DFT results

Within MACE-MPA-0 (machine-learned potential), Y3CuO (space group P4/mbm) is found to have a formation energy of -1.3 eV per atom.